Computed values

When rock-salt ScN(110) (Fm-3m) (thickness t = 6.4 Å) is calculated with PET-MAD-S 1.6 (machine-learned potential), the γ_surf is 2.82 J/m^2.

When a neutral tungsten-on-hafnium antisite defect (WHf) in HfWO4 (P4/mmm) (24-atom supercell) is calculated with DFT (PBEsol), the average outward displacement of the defect's nearest neighbors is -0.037 angstrom and the maximum host-atom displacement Δr_max is 0.042 angstrom.

We ran DFT (r2SCAN) on a neutral arsenic-site vacancy (VAs) (site 4 of 6) in GaAlAs2 (P3m1) (48-atom supercell) and found that its maximum spin magnetic moment on a single atom is 0.068 Bohr magnetons.

When GaVC2 (P6_3mc) is calculated with DFT (PBEsol), the average electron effective mass is 0.64 mₑ.

We ran DFT (r2SCAN) on substitutional indium on the tin site (InSn) in Pb2SnSe3 (P-3m1) (site fraction 1/4) (remark: doubtful: it includes the strain energy of another functional's geometry) and found that its substitutional energy is 0.02 eV.

When PtNi7 (C2/m) is calculated with EAM (force field), the isotropic shear modulus μ (Hill approximation) is 80.23 GPa and the Young's modulus (Voigt–Reuss–Hill average) is 212.1 GPa.

When L12 PtAu3 (Pm-3m) is calculated with PET-MAD-S 1.6 (machine-learned potential), the θ_D from elastic constants is 170.5 K.

When substitutional gallium on the lead site (GaPb) in Ag5Pb2O6 (P-31m) (site fraction 1/4) is calculated with DFT (r2SCAN), the lattice parameter a is 5.812 angstrom, the lattice parameter c is 6.410 angstrom, the ⟨d⟩ from the doped site to its 6 NNs is 2.034 angstrom and the volume change per atom is -5.353 %.